Computed values

isolated slab with 8 metal-atom layers built from bulk P21/c Hf0.5Zr0.5O2 in the (011) orientation, Hf and Zr in alternate planes, at +3% biaxial strain, bare
functional: one-shot HSE06 on r2SCAN+rVV10 orbitals and geometries
remark: not checked against measurements; the k-mesh can miss a band edge
ionisation energy on the higher-vacuum-level side: 7.08 eV
lower of the two faces' vacuum levels minus the valence band edge energy: 7.01 eV
depth of the conduction band minimum below the higher of the two surface vacuum levels: 1.80 eV
electron affinity Eea of the termination with the lower vacuum energy: 1.73 eV
calculated electronic band gap (counting any surface states): 5.28 eV

vacuum-separated HfO2 (011) slab containing 8 cation planes and constructed from the non-centrosymmetric orthorhombic structure (space group Pca2_1), polar axis c, with 3 H2O taken up on each face per 37 Å² cell
functional: one-shot HSE06 on r2SCAN+rVV10 orbitals and geometries
remark: this method missed its lab check; sensitive to the arrangement of H; the k-mesh can miss a band edge
ionization energy (IE) from the bulk VBM at the face with positive polarization charge: 6.18 eV
depth of the bulk valence band maximum below the vacuum level of the negative polar face: 8.69 eV